formula & symmetry & system & method & remark & result \\
\hline
ZrO$_2$ (polar orthorhombic, No. 29) doped with Ta on 12.5% of cation sites and N on 6.25% of anion sites & - & fully relaxed, one Zr$_{28}$Ta$_4$O$_{60}$N$_4$ SQS, uniform shift-across (SA) switching path through Pbcm, O passing through the cation planes & HSE06 on r2SCAN+rVV10 geometries & not checked against measurements & ferroelectric switching barrier 147.4 meV per formula unit \\
bare Cu(111) surface & - & reaction [C2H5O]* + HfCl4 → Cl* + [C2H5O]HfCl3 at a full inhibitor layer of ethanol (bound by EtOH → C2H5O* + ½ H2; 4.7 per nm²), 1.48 nm² periodic slab model & r2SCAN+rVV10 & not checked against measurements & adsorbed-product state energy with respect to the isolated reactants -1.65 eV; reaction energy including product desorption, relative to the separated reactants -0.91 eV \\
dangling bond on an N atom bonded to two Si, near the Si$_3$N$_4$–Si(001) interface & - & 0.1 Å into the Si from interface 2, total charge 0, reaction: N-H → bare N + H in a nearby bond & HSE06 & one path at one site in one model; not checked against measurements & ΔE‡ (forward) 2.70 eV; reverse barrier 0.93 eV; energy change of the reaction (products minus reactants) 1.77 eV \\
reaction MoO2I2(g) + H2O(g) → Mo(s) + 3/2 O2(g) + 2 HI(g) & - & - & r2SCAN+rVV10//rev-vdW-DF2 & this method missed its lab check, putting depositions too far uphill & reaction energy (electronic) 7.86 eV; free energy of reaction, ΔG$_r$, at 200 °C and a partial pressure of 1 bar for each gas 6.71 eV; free energy of reaction, ΔG$_r$, at 300 °C and a partial pressure of 1 bar for each gas 6.53 eV; free energy of reaction, ΔG$_r$, at 400 °C and a partial pressure of 1 bar for each gas 6.34 eV \\
Al(Me-amd)(CH3) adsorbed on Al/Ni-terminated NiAl(110) & - & Me-amd: N,N'-dimethylacetamidinate & RPBE//rev-vdW-DF2 & the same calculation in rev-vdW-DF2 missed its lab check & formation energy relative to Al(s), CH$_4$(g), NH$_3$(g) and H$_2$(g) 4.72 eV \\
reaction of RuCl2(CO)3 with SiH4 to form Ru(SiH3)Cl(CO)3 and HCl in the gas phase & - & - & transition-state theory with Eckart tunneling on ωB97M-V//ωB97X-D3(BJ) & not checked against measurements & log₁₀ reaction probability per collision (100 °C, high-pressure limit) -4.5; log₁₀ reaction probability per collision (200 °C, high-pressure limit) -4.4; log₁₀ reaction probability per collision (300 °C, high-pressure limit) -4.3; log₁₀ reaction probability per collision (400 °C, high-pressure limit) -4.2 \\
[Au(H$_2$O)$_2$]⁺(aq) + C$_2$H$_3$O$_2$⁻(aq) ⇌ [Au(C$_2$H$_3$O$_2$)(H$_2$O)](aq) + H$_2$O & - & ligand, in any protonation state: acetate & PBE0-D3(BJ)/SMD//B3LYP-D4 with 12 explicit outer waters & the same calculation in ωB97M-V/SMD missed its lab check; the method's mean absolute error on like measurements is 2.2 log units & log₁₀ K$_{bind}$ (25 °C) 3.5 \\
the gas-phase dissociative electron attachment e⁻ + SnFI3 → SnFI2⁻ + I & - & - & r2SCAN-D4//ωB97X-D3(BJ) & not checked against measurements & 0 K thermochemical limit for the reaction -1.58 eV \\
thermal ALD of NiSi on Ni/Si-terminated NiSi(111) from NiCp2, then SiH3CH3 & - & doses: 10 Pa for 2 s then 100 Pa for 10 s, with 5 s purges & a mean-field microkinetic model on optB88-vdW//rev-vdW-DF2 (worse than guessing on published processes) & this model missed its lab check; the model has no sink for the precursor's carbon, so any that stays limits growth; no growth of NiSi, with solid C favoured; that may be false, as this functional puts deposition too far uphill & net growth per cycle (GPC) of Ni at 200 °C 0.00 atoms/nm²; net growth per cycle (GPC) of Si at 200 °C 0.00 atoms/nm²; net growth per cycle (GPC) of Ni at 400 °C 0.00 atoms/nm²; net growth per cycle (GPC) of Si at 400 °C 0.00 atoms/nm² \\
SiMe3(NHSiMe3) adsorbed on β-Si3N4(0001) with 6.0 NH2 and 6.0 NH per nm² & - & coverage 0.67 × 10¹⁴ cm⁻², molecular state & r2SCAN+rVV10 & - & deformation energy of the surface 0.04 eV; adsorbate deformation energy 0.08 eV; ΔE$_{int}$ of the deformed adsorbate and slab -0.76 eV; non-local dispersion part of the adsorption energy -0.45 eV \\
F⁻ production by DEA to gas-phase SiFClI$_2$ with SiClI$_2$ as the neutral fragment & - & - & PBE0-D3(BJ)//ωB97X-D3(BJ) & not checked against measurements & 0 K thermochemical limit for the reaction 2.80 eV \\
bare monoclinic WO$_3$(001) substrate & - & ordered monolayer of the carboxylic acid C7H6O2 (R-COOH → RCOO* + H*, R = phenyl, H* on a surface anion) & rev-vdW-DF2 & this kind of calculation missed its lab check; at one density or more, protons moved, so the layer isn't quite the equation's product & surface coverage giving the lowest energy per molecule, out of 1.84 and 3.69 3.69 molecules/nm² \\
alpha-BeO & - & H in an interstitial position ($\mathrm{H_{i}}$), in the most stable geometry along its diffusion pathway & PBEsol & not checked against measurements & lowest eigenvalue of the elastic dipole tensor in charge state -1, with the Fermi level at the VBM (positive for lattice expansion) 7.2 eV; elastic dipole P$_{mid}$ (intermediate eigenvalue, positive for outward expansion of the crystal), charge -1, E$_F$ = VBM 9.6 eV; most positive principal value of the elastic dipole tensor for charge state -1, Fermi level pinned at the VBM (positive for an expansive defect) 9.6 eV \\
InGaZnO$_4$ in a low-density amorphous state at 4.75 g/cm³ & - & Ga atom (bonded to 4 O at 1.78 to 1.96 Å), quenched sample no. 6, free of defects & LAK on r2SCAN geometries & such values missed their lab check; a learned potential made the glass & quadrupole interaction constant C_Q of the ⁷¹Ga nucleus -27.9 MHz \\
zinc-blende AsB & - & substitutional Cr impurity at the B site ($\mathrm{Cr_{B}}$), charge state +1, 2 unpaired electrons, free-carrier scattering neglected, defect concentration 1 × 10²⁰ cm⁻³, T = 300 K, RTA & r2SCAN + T-matrix and Boltzmann transport & this method missed its lab check on dopants that give free carriers; leaves out scattering by the defect's spin or reorientation & phonon frequency at 50% thermal conductivity accumulation 3.2 THz; phonon mean free path at 50% cumulative thermal conductivity 170 nm \\
H-terminated Si(001)-(2×1) except at the reaction site & - & reaction Cl* + H* → HCl(g) (recombinative desorption) with one atom from each of two neighbouring top atoms that aren't dimerised (SiH-Cl and SiH-H), 2.36 nm² simulation cell & transition-state theory on rev-vdW-DF2//r2SCAN+rVV10 & r2SCAN+rVV10 missed its lab check on barriers; a lower path may exist & log₁₀ of the first-order rate constant for barrier crossing at 400 °C, in s⁻¹ -1.3; log₁₀ of the first-order rate constant for barrier crossing at 600 °C, in s⁻¹ 1.9; log₁₀ of the first-order rate constant for barrier crossing at 800 °C, in s⁻¹ 4.0; log₁₀ of the first-order rate constant for barrier crossing at 1000 °C, in s⁻¹ 5.4 \\
the reaction Si3H8* → SiH3SiHSiH3* + H* on Si-terminated C54-TiSi2(111) & - & - & rev-vdW-DF2 & it probably has a faster way to split & length of the breaking Si-H bond in the transition state 2.39 Å; magnitude of the imaginary frequency at the transition state in the rigid-slab approximation 20 cm^-1; net adsorbate charge at the transition state from Bader analysis -0.67 e; ZPE correction to E$_a$,fwd 0.01 eV \\
Ge atom occupying an Ru site in amorphous Ru$_{50}$Ta$_{50}$ & - & mean value over the sites sampled & r2SCAN & not checked against measurements; a learned potential made the glass; only 1 site gave a value; sites were chosen for an easy hop of the host's atom & binding energy of the solute–V_Ru pair at neighbouring sites (positive = bound) 0.22 eV; migration barrier into a neighboring Ru vacancy 1.06 eV \\
cubic NiSi$_2$ & Fm$\bar{3}$m, no. 225 & Si monovacancy ($\mathrm{V_{Si}}$) & PBEsol + dilute-defect thermodynamics & not checked against measurements; the real crystal may never be dilute in its defects & effective E$_f$ of the defect in stoichiometric material at low T 0.78 eV \\
aqueous conversion of [Mn(C4H4O6)(H2O)3] (octahedral, sextet, ligand bound by 1 alcohol OH and 2 carboxyl O, protonated at alcohol O and coordinated alcohol O) to [Mn(C4H4O6)(H2O)4] (octahedral, sextet, ligand bound by 2 carboxyl O, protonated at alcohol O ×2) & - & balanced by liquid water; ligand, in any protonation state: L-tartrate & PBE0-D3(BJ)/SMD//B3LYP-D4 with no outer waters & not checked against measurements & ΔG° at 25 °C 7.3 kJ mol⁻¹ \\
a Ge dangling bond (backed by three Ge) with added H near the interface of GeO2 on Ge(001) (model 2) & - & 0.0 Å into the Ge from interface 2 & r2SCAN & one site in one model; a lower structure may be missing; not checked against measurements & dissociation energy for release of a free H atom, defect charge q = 0 in both initial and final states 3.02 eV; binding energy relative to an isolated H atom with the Fermi level at the Ge valence band maximum (positive = bound) 2.86 eV; binding energy relative to an isolated H atom with the Fermi level at Ge midgap (positive = bound) 2.73 eV; binding energy relative to an isolated H atom with the Fermi level at the Ge conduction band minimum (positive = bound) 2.60 eV \\
amorphous In-Ga oxide (In:Ga = 3:1) & - & O atom (neighbours In at 2.08 Å (which has 4 O), In at 2.09 Å (5 O), In at 2.63 Å (6 O); 3.28 Å from the defect) at an O vacancy (charge 0; the missing O was bonded to 3 In and 1 Ga; nearest metals In at 1.9 Å, In at 2.2 Å, In at 2.5 Å, Ga at 3.1 Å and Ga at 3.5 Å) & LAK with a full core hole on r2SCAN geometries & such values missed their lab check; a learned potential made the glass; it may ionize in a larger cell; includes a lasting rearrangement of the glass & change in oxygen K-edge X-ray absorption onset energy from that of the same atom without the defect -0.92 eV; O K-edge XAS centroid shift vs. the same atom in the defect-free structure 0.14 eV \\
α-cristobalite SiO2(101) with 4.9 single silanols per nm² & - & etch step (*O)3Si(CH3) + HF(g) → (*O)2SiF(CH3) + *OH (HF breaking the Si-O back bond), 1.63 nm² cell & r2SCAN+rVV10 & - & ΔE$_{ZPE}$, adsorbed reactant to TS -0.04 eV; ZPE correction to E$_{TS}$ (referenced to the separated reactants) 0.04 eV; zero-point energy correction to the adsorption energy prior to reaction 0.08 eV; vibrational zero-point correction to the product energy with respect to the infinitely separated reactants 0.13 eV \\
a-InGaZnO (In:Ga:Zn = 1:4:1) & - & Ga atom (bonded to 5 O; 3.14 Å from the defect) at an O vacancy holding two H (charge 0; as two H on metals; the missing O was bonded to 3 Ga; nearest metals Ga at 1.8 Å, Ga at 2.0 Å, Ga at 2.4 Å, Ga at 2.8 Å and Zn at 3.2 Å) & r2SCAN & such values missed their lab check; a learned potential made the glass & quadrupole interaction constant C_Q of the ⁷¹Ga nucleus 5.5 MHz; electric-field-gradient (EFG) asymmetry η 0.63 \\